Simulation summary

- 21R-SiC (space group R3m), C vacancy, site 3a at 0 0 0.13: hybrid DFT (HSE06) (2+/1+) thermodynamic transition level above the valence band edge 1.75 eV, (2+/1+) thermodynamic transition level below the conduction band edge 0.99 eV, (1+/0) thermodynamic transition level above the valence band edge 1.96 eV, (1+/0) thermodynamic transition level below the conduction band edge 0.78 eV
- ordered In0.5Al0.5Sb (space group I-42d), Si_Al: r2SCAN+rVV10 with HSE06 band edges (remark: further charges may be stable) (1+/1−) thermodynamic transition level above the valence band edge 1.31 eV, (1+/1−) thermodynamic transition level below the conduction band edge 0.02 eV
- Cu2InAlSe4 (space group I-42m), Co on Cu's site: r2SCAN with HSE06 band edges (remark: further charges may be stable) (1+/0) thermodynamic transition level above the valence band edge 0.95 eV, (1+/0) thermodynamic transition level below the conduction band edge 0.23 eV
- beta-gallium oxide, S_O–Ti_Ga pair: hybrid DFT (HSE06) (3+/1+) thermodynamic transition level above the valence band edge 1.29 eV, (3+/1+) thermodynamic transition level below the conduction band edge 2.90 eV, (1+/0) thermodynamic transition level above the valence band edge 3.38 eV, (1+/0) thermodynamic transition level below the conduction band edge 0.81 eV
- Cu2Ga2Te3S (space group C2), vanadium incorporated on the Cu sublattice: hybrid DFT (HSE06) (1+/0) thermodynamic transition level above the valence band edge 1.18 eV, (1+/0) thermodynamic transition level below the conduction band edge 0.30 eV
- tetragonal scheelite lutetium niobate, Lu_Nb: r2SCAN with HSE06 band edges (remark: further charges may be stable) (1+/1−) thermodynamic transition level above the valence band edge 1.05 eV, (1+/1−) thermodynamic transition level below the conduction band edge 4.30 eV, (1−/2−) thermodynamic transition level above the valence band edge 1.19 eV, (1−/2−) thermodynamic transition level below the conduction band edge 4.16 eV
- CuMgVO4 (space group Cmcm), Vac_Cu: hybrid DFT (HSE06) (remark: further charges may be stable) (0/1−) thermodynamic transition level above the valence band edge 0.60 eV, (0/1−) thermodynamic transition level below the conduction band edge 2.04 eV
- delafossite copper aluminum oxide (space group R-3m), Si_Al: hybrid DFT (HSE06) (1+/0) thermodynamic transition level above the valence band edge 3.36 eV, (1+/0) thermodynamic transition level below the conduction band edge 0.12 eV
- BiInS3 (space group P21/m), Sn on Bi's site: r2SCAN+rVV10 with HSE06 band edges (remark: further charges may be stable) (1+/1−) thermodynamic transition level above the valence band edge 1.14 eV, (1+/1−) thermodynamic transition level below the conduction band edge 0.82 eV
- LaInGeS4 (space group P21), N_S, site 2a at 0.01 0.26 0.78: DD-RSH-CAM (1+/1−) thermodynamic transition level above the valence band edge 1.10 eV, (1+/1−) thermodynamic transition level below the conduction band edge 1.36 eV
- β-silicon nitride (space group P63/m), P_Si: DFT (r2SCAN) (1+/1−) thermodynamic transition level above the valence band edge 3.34 eV
- SrAl2S4 (space group Fddd), Mg on Al's site, site 32h at 0.08 0.3 0.25: r2SCAN with HSE06 band edges (remark: further charges may be stable) (3+/1+) thermodynamic transition level above the valence band edge 0.10 eV, (3+/1+) thermodynamic transition level below the conduction band edge 4.71 eV, (0/1−) thermodynamic transition level above the valence band edge 1.08 eV, (0/1−) thermodynamic transition level below the conduction band edge 3.73 eV
- Mg2VN3 (space group Cmc21), S on N's site, site 8b at 0.15 0.18 0.58: hybrid DFT (HSE06) (remark: further charges may be stable) (1+/0) thermodynamic transition level above the valence band edge 1.97 eV, (1+/0) thermodynamic transition level below the conduction band edge 1.09 eV
- ordered Ga0.8Al0.2Sb (space group R3m), Ga_i: r2SCAN+rVV10 with HSE06 band edges (remark: further charges may be stable) (1+/0) thermodynamic transition level above the valence band edge 0.96 eV, (1+/0) thermodynamic transition level below the conduction band edge 0.00 eV
- Ga3AlSb4 (space group P-43m), interstitial Ga: r2SCAN+rVV10 with HSE06 band edges (remark: further charges may be stable) (1+/0) thermodynamic transition level above the valence band edge 1.05 eV, (1+/0) thermodynamic transition level below the conduction band edge 0.01 eV
- ZrF4 (zirconium tetrafluoride) (space group P21/c), V_F, site 4e at 0.14 0.66 0.52: r2SCAN with HSE06 band edges (1+/0) thermodynamic transition level above the valence band edge 6.98 eV, (1+/0) thermodynamic transition level below the conduction band edge 0.87 eV
- O3-NaRhO2, Rh_i: r2SCAN with HSE06 band edges (2+/1+) thermodynamic transition level above the valence band edge 0.70 eV, (2+/1+) thermodynamic transition level below the conduction band edge 2.51 eV, (1+/0) thermodynamic transition level above the valence band edge 1.85 eV, (1+/0) thermodynamic transition level below the conduction band edge 1.37 eV, (0/1−) thermodynamic transition level above the valence band edge 2.43 eV, (0/1−) thermodynamic transition level below the conduction band edge 0.79 eV
- alpha-gallium nitride, As_N–Zn_Ga pair: hybrid DFT (HSE06) (remark: As_N–Zn_Ga can rearrange into a lower defect) (1+/0) thermodynamic transition level above the valence band edge 0.42 eV, (1+/0) thermodynamic transition level below the conduction band edge 2.77 eV, (0/1−) thermodynamic transition level above the valence band edge 1.45 eV, (0/1−) thermodynamic transition level below the conduction band edge 1.74 eV
- Sr9Cu2Zn4O14 (space group C2/m), Mg_Cu: r2SCAN with HSE06 band edges (remark: further charges may be stable) (1+/1−) thermodynamic transition level above the valence band edge 3.51 eV, (1+/1−) thermodynamic transition level below the conduction band edge 0.12 eV
- wurtzite aluminum nitride, Mg_Al–O_N pair: DFT (r2SCAN) (1+/0) thermodynamic transition level above the valence band edge -0.21 eV
- Ag2ZnSiSe4 (space group I-4), Li on Zn's site: r2SCAN with HSE06 band edges (0/1−) thermodynamic transition level above the valence band edge 0.18 eV, (0/1−) thermodynamic transition level below the conduction band edge 1.79 eV
- Ca3AlP3 (space group Pnma), Mg_Al: hybrid DFT (HSE06) (remark: further charges may be stable) (0/1−) thermodynamic transition level above the valence band edge 0.09 eV, (0/1−) thermodynamic transition level below the conduction band edge 1.47 eV
- double perovskite strontium magnesium molybdate (space group I4/m), Sr_Mg: hybrid DFT (HSE06) (4+/0) thermodynamic transition level above the valence band edge 0.98 eV, (4+/0) thermodynamic transition level below the conduction band edge 2.56 eV
- Hf2RuPdBi2 (space group I-42d), Ru vacancy: r2SCAN with HSE06 band edges (2+/1+) thermodynamic transition level above the valence band edge 0.54 eV, (2+/1+) thermodynamic transition level below the conduction band edge 0.02 eV, (1+/0) thermodynamic transition level above the valence band edge 0.55 eV, (1+/0) thermodynamic transition level below the conduction band edge 0.00 eV